ordered NiS0.5Se0.5 (space group P4_2/mcm, no. 132) by r2SCAN → density 5.575 g/cm³, mean distance to the nearest neighbour 2.221 Å
ordered YSc0.5Ga0.5N2 (space group Cmmm, no. 65) by PET-OMAD-S (machine-learned potential) (remark: without LO-TO splitting) → highest zone-center phonon frequency 646 cm⁻¹
B4N2PSb (space group Cm), -3% biaxial strain in the (100) plane, other dimensions held by rev-vdW-DF2 (remark: doubtful) → energy relative to the unstrained cell 28.83 meV/atom
Os2YGe2 (space group I4/mmm, no. 139) by PBEsol+SOC → density of states within about 0.2 eV of the Fermi level 0.669 states/eV per atom
Ga3PNSb (space group P3m1) by PBEsol → density 5.314 g/cm³, mean distance to the nearest neighbour 2.211 Å, lattice constant a 3.761 Å, lattice constant c 9.589 Å, mean distance from the N site to its 4 nearest neighbours 2.149 Å
Pb3Cd2O8 (space group C2/m, no. 12) by PBEsol → formation energy -0.97 eV per atom
Pb2RuTaO6 (space group P4/mmm) by r2SCAN → net magnetic moment 0.10 μB per atom
Ti3Ni2Al (space group P4/mmm) by PBEsol (remark: without LO-TO splitting) → highest zone-center phonon frequency 312 cm⁻¹